Computed values

Calculations on Li8Se3SO16 [P1] with DFT (r2SCAN) (remark: doubtful) yield a directional harmonic mean hole mass ⟨1/mh*⟩⁻¹ of 9.263 m_0.

Calculations on Sc4AlGaN6 [C2/m] with DFT (PBEsol) yield a directional harmonic mean hole mass ⟨1/mh*⟩⁻¹ of 0.432 m_0, a GH of 142.9 GPa, a polycrystalline Young's modulus (Hill) of 351.6 GPa, a highest Gamma-point phonon wavenumber of the calculated cell of 659.9 1/cm, an alloy formation enthalpy from the Immm parent compounds Sc2AlN3 and Sc2GaN3 of -1.024 meV atom⁻¹ and a Poisson's ratio (Hill) of 0.230.

With LAK, we obtain for GeSn2SiO8 [P3] a directional harmonic mean hole mass ⟨1/mh*⟩⁻¹ of 3.443 m_0.

With DFT (PBEsol), we obtain for ScAl2InO6 [Cm] (remark: doubtful) a directional harmonic mean hole mass ⟨1/mh*⟩⁻¹ of 1.763 m_0.

Calculations on HfZr2GeSi2N8 [Pm] with DFT (PBE) (remark: doubtful) yield a directional harmonic mean hole mass ⟨1/mh*⟩⁻¹ of 1.533 m_0.

With DFT-LDA, we obtain for CaMgO4 [P21/c] (remark: doubtful) a directional harmonic mean hole mass ⟨1/mh*⟩⁻¹ of 2.004 m_0.

With DFT (PBEsol), we obtain for SrPbHfTiO6 [I-4] (remark: doubtful) a directional harmonic mean hole mass ⟨1/mh*⟩⁻¹ of 1.114 m_0.

Calculations on Ga5AlSbAs5 [P2] with DFT (r2SCAN) yield a directional harmonic mean hole mass ⟨1/mh*⟩⁻¹ of 0.146 m_0 and an alloy formation enthalpy from the C222 parent compounds Ga5AlSb6 and Ga5AlAs6 of 13.74 meV atom⁻¹.

Calculations on a sheet of β-PbO [Pbcm] (2 layers) with PBE+D3(BJ) (remark: doubtful) yield a directional harmonic mean hole mass ⟨1/mh*⟩⁻¹ of 1.798 m_0.

Calculations on SnGe3Se2Te2 [Pm] with DFT (PBEsol) (remark: doubtful: the gap is so narrow that the bands may be inverted) yield a directional harmonic mean hole mass ⟨1/mh*⟩⁻¹ of 0.130 m_0.

Calculations on Tl2SrPbI6 [C2/m] with DFT (r2SCAN) (remark: doubtful) yield a directional harmonic mean hole mass ⟨1/mh*⟩⁻¹ of 1.392 m_0.

With mBJ, we obtain for Sr2HfTiO6 [I4/m] (remark: doubtful) a directional harmonic mean hole mass ⟨1/mh*⟩⁻¹ of 2.117 m_0.

Calculations on NaLi2N3C3O3 [Cm] with DFT (PBE) (remark: doubtful) yield a directional harmonic mean hole mass ⟨1/mh*⟩⁻¹ of 2.496 m_0.

With DFT (PBEsol), we obtain for ilmenite CdSnO3 [R-3] (remark: doubtful) a directional harmonic mean hole mass ⟨1/mh*⟩⁻¹ of 2.588 m_0.

With DFT (PBEsol), we obtain for In2Ga3AlAs5P [Cm] a directional harmonic mean hole mass ⟨1/mh*⟩⁻¹ of 0.093 m_0 and an alloy formation enthalpy from the Cm parent compounds In2Ga3AlP6 and In2Ga3AlAs6 of 7.199 meV atom⁻¹.

Calculations on Mo4S5TeSe2 [Pm] with DFT-LDA yield a directional harmonic mean hole mass ⟨1/mh*⟩⁻¹ of 0.836 m_0 and an alloy formation enthalpy from the Pm parent compounds Mo4S5Se3 and Mo4S5Te3 of -0.094 meV atom⁻¹.

With rSCAN, we obtain for ordered TiBr1.5Cl2.5 [P1] (remark: doubtful) a directional harmonic mean hole mass ⟨1/mh*⟩⁻¹ of 3.380 m_0.

With DFT-LDA, we obtain for Na2BiSbO4 [C2] a directional harmonic mean hole mass ⟨1/mh*⟩⁻¹ of 1.003 m_0.

With PBE+D3, we obtain for Cs2RbSn3I9 [P-3m1] a directional harmonic mean hole mass ⟨1/mh*⟩⁻¹ of 0.049 m_0.

Calculations on Cs4SnTeS3 [R3m] with DFT (PBEsol) (remark: doubtful) yield a directional harmonic mean hole mass ⟨1/mh*⟩⁻¹ of 1.314 m_0.

Calculations on SnPtS4 [P2/m] with WC yield a directional harmonic mean hole mass ⟨1/mh*⟩⁻¹ of 0.424 m_0.

With PBE+D3(BJ), we obtain for a 2D sheet of 1T-stannic selenide [P-3m1] (2 monolayers) a directional harmonic mean hole mass ⟨1/mh*⟩⁻¹ of 0.328 m_0.

With DFT (PBEsol), we obtain for Ga2Al4AsP2Sb3 [Pm] a directional harmonic mean hole mass ⟨1/mh*⟩⁻¹ of 0.172 m_0, a GH of 35.68 GPa, a polycrystalline Young's modulus (Hill) of 90.24 GPa, a highest Gamma-point phonon wavenumber of the calculated cell of 407.8 1/cm, an alloy formation enthalpy from the Pm parent compounds Ga2Al4As3Sb3 and Ga2Al4P3Sb3 of 2.344 meV atom⁻¹ and a Poisson's ratio (Hill) of 0.265.

Calculations on InAlO3 [R3c] with PBEsol+D3 (remark: doubtful) yield a directional harmonic mean hole mass ⟨1/mh*⟩⁻¹ of 2.921 m_0.